First-principles data

CuGe2 (No. 139); PET-OMat-S (machine-learned potential); energy difference ΔE with respect to the Fmmm phase 142.4 meV/atom